{"formula": "fluorinated monoclinic HfO2(001) with 7.6 × 10¹⁴ bridging F atoms/cm²", "case": "Cl atom (bonded to Zr; one of 2 alike) of intact adsorbed ZrCl4, coverage 0.95 × 10¹⁴ cm⁻²", "xc": "r2SCAN ΔSCF on r2SCAN+rVV10 geometries", "remark": "its lab check passed, but had no case like this; one of several forms of this termination; the surface is metastable, as it has a lower form", "Cl 2p3/2 BE (vs. E_vac of the adsorbate-free surface, one-point calibration to experiment) [eV]": 204.24}
{"formula": "(101) face of alpha-cristobalite (SiO2) bearing 4.9 chlorine atoms per square nanometer", "case": "surface Cl atom (bonded to Al of the adsorbate; 1.4 Å above the adsorbate-free surface's top heavy atom) beside reacted AlMe3 (split into C2H6AlCl (with Cl from the slab, with no bond to the surface) and CH3 (on Si)), coverage 0.61 × 10¹⁴ cm⁻²", "xc": "r2SCAN ΔSCF on r2SCAN+rVV10 geometries", "remark": "its lab check passed, but had no case like this; other products may be lower", "Cl 2p3/2 BE (vs. E_vac of the adsorbate-free surface, one-point calibration to experiment) [eV]": 204.39}
{"formula": "clean (111) surface of iridium", "case": "Cl atom (bonded to Ge, and to Ir of the surface; one of 3 alike) of intact adsorbed GeCl4, coverage 0.98 × 10¹⁴ cm⁻²", "xc": "r2SCAN ΔSCF on r2SCAN+rVV10 geometries", "remark": "its lab check passed, but had no case like this; partly dissociated, with a bond stretched by over 18%; at best metastable, as a reacted form is lower", "Cl 2p3/2 binding energy (referenced to the Fermi level, calibrated to one measured line) [eV]": 197.83}
{"formula": "InAs(110) (clean surface)", "case": "Cl atom (bonded to In of the surface) of the adsorbed product of the step MoO2Cl2 → MoO2Cl* + Cl*, coverage 0.64 × 10¹⁴ cm⁻²", "xc": "PBEsol ΔSCF on r2SCAN+rVV10 geometries", "remark": "its lab check passed, but had no case like this; the product may have lower forms", "Cl 2p3/2 BE (vs. E_vac of the adsorbate-free surface, one-point calibration to experiment) [eV]": 202.48}
{"formula": "bare Ti(0001)", "case": "Cl atom (bonded to 3 Ti of the surface) of the adsorbed product of the step WCl5 → WCl4* + Cl*, coverage 0.84 per nm²", "xc": "r2SCAN ΔSCF on r2SCAN+rVV10 geometries", "remark": "its lab check passed, but had no case like this; the product may have lower forms", "Cl 2p3/2 binding energy (referenced to the Fermi level, calibrated to one measured line) [eV]": 199.68}
{"formula": "bare 2×2 adatom–rest-atom reconstructed (111) face of Si", "case": "Cl atom (bonded to Si of the surface) of reacted HCl (split into Cl (on Si) and H (on Si)), coverage 0.65 × 10¹⁴ cm⁻²", "xc": "PBEsol ΔSCF on r2SCAN+rVV10 geometries", "remark": "the real surface's full reconstruction is left out; other products may be lower", "Cl 2p3/2 BE (vs. E_vac of the adsorbate-free surface, one-point calibration to experiment) [eV]": 203.75}
{"formula": "clean (110) surface of tungsten", "case": "Cl atom (in Cl3Si; bonded to Si, and to W of the surface; one of 2 alike) of the adsorbed product of the step SiCl4 → SiCl3* + Cl*, coverage 0.88 × 10¹⁴ cm⁻²", "xc": "PBEsol ΔSCF on r2SCAN+rVV10 geometries", "remark": "its lab check passed, but had no case like this; the product may have lower forms", "Cl 2p3/2 binding energy (referenced to the Fermi level, calibrated to one measured line) [eV]": 199.31}
{"formula": "hydroxylated m-ZrO2(001) slab with 7.5 bridge-bonded OH per nm² of surface", "case": "Cl atom (in AlCl2; bonded to Al) of the adsorbed product of the step O-H* + AlCl3 → O-AlCl2* + HCl, coverage 0.93 × 10¹⁴ cm⁻²", "xc": "HSE06 ΔSCF on r2SCAN+rVV10 geometries", "remark": "its lab check passed, but had no case like this; the product may have lower forms", "Cl 2p3/2 BE (vs. E_vac of the adsorbate-free surface, one-point calibration to experiment) [eV]": 203.42}